LuPd2Al (P63/mmc) (substrate: Si(111)) was studied in r2SCAN meta-GGA, where its strain ε at the optimal simple lattice match with Si(111) equals 10.7 %, its strain ε of the best symmetry-retaining coincidence lattice with Si(111) equals 3.1 %, its in-plane strain for the best simple symmetry-conserving match to the silicon (111) substrate equals 10.7 % and its smallest commensurate supercell area on Si(111) with at most 2% strain equals 116 Å².